[HISS] Ga vacancy near the interface of amorphous Al₂O₃ on amorphous InGaZnO₄, depth in a-InGaZnO₄ = 2.2 Å, relative to interface 1 (remark: one site in one model; shallow levels aren't counted; includes a wider rearrangement of the stack): most stable defect charge state with the Fermi energy at the amorphous InGaZnO₄ valence-band edge = 3 e, thermodynamically stable charge state for EF at the a-InGaZnO₄ CBM = -3 e
[TASK] Cu on Ga's site with added H near the interface of amorphous SiO2 on amorphous InGaZnO4, 2.8 Å into the amorphous InGaZnO4 from interface 1 (remark: one site in one model; shallow levels aren't counted): most stable defect charge state with the Fermi energy at the amorphous InGaZnO₄ valence-band edge = 1 e, thermodynamically stable charge state for EF at the a-InGaZnO₄ CBM = -1 e